formula	space group	case	functional	remark	result
CdZn3S2Se2	Cm	-	r2SCAN	-	directional harmonic mean hole mass ⟨1/mh*⟩⁻¹ 0.347 m_e
L12-ordered CoPt3	-	Ga on the Pt site (Ga_Pt), 16.7% Ga	PBEsol	-	unit-cell parameter a 3.812 Å; average distance from the impurity site to the 12 nearest atoms 2.696 Å; relative change in volume per atom -1.545 %
CaCrF6	R-3	neutral F vacancy (V_F), 32-atom cell, from the pure elements	HSE06	doubtful: it includes the strain energy of another functional's geometry	defect formation energy 2.59 eV
NbW2MoTe8	P3m1	neutral Mo-on-W antisite defect (Mo_W) (site 1 of 2), 36-atom cell, from the pure elements	rVV10	-	defect formation energy -0.64 eV
AuCr4GaS8	F-43m	neutral S vacancy (V_S) (next to 1 Au and 3 Cr), 28-atom cell	r2SCAN	not the ground state	average outward displacement of the defect's nearest neighbors 0.159 Å; largest displacement of a host atom 0.367 Å
(100)-oriented ScPd7As2 surface	I4/mmm	8.0 Å film	HSE06	doubtful: it includes the strain energy of another functional's geometry	surface energy per unit area 1.19 J/m^2
Rh7Al	Fm-3m	neutral Rh vacancy (V_Rh) (next to 2 Al and 10 Rh), 32-atom cell	r2SCAN	-	average outward displacement of the defect's nearest neighbors -0.018 Å; largest displacement of a host atom 0.045 Å
(100)-oriented MnPt7Si2 surface	I4/mmm	7.9 Å film	HSE06	not the ground state	computed band gap 0.00 eV
Nb2Pt2Ag5Pd3	Cm	-	SCAN+rVV10	doubtful: it includes the strain energy of another functional's geometry	formation energy -0.19 eV per atom
Al5P3AsSb	R3m	(11-20) surface, 4.0 Å film	r2SCAN+rVV10	-	EA 3.68 eV
Y8Ge5S	I-4	As on the Ge site (As_Ge) (site 2 of 2), 1 in 10	HSEsol	doubtful: the cells may differ in a second way, such as a distortion that only some of them made, so their differences needn't come from the stated change	density of states N(E) averaged over approximately EF ± 0.4 eV 0.592 states/eV per atom
Mg2La2Sb2N	I4/mmm	(001) surface, 8.0 Å film	r2SCAN+SOC	doubtful: it includes the strain energy of another functional's geometry	surface energy per unit area 0.44 J/m^2